According to r²SCAN + T-matrix and Boltzmann transport, substitutional Pt on the C site (PtC) in 3C-SiC (electrically neutral) (remark: this method missed its lab check; rough, as it's largely extrapolated to long waves) has a lattice thermal conductivity at 300 K (1e21 defects/cm³) of 38.8 W/(m K).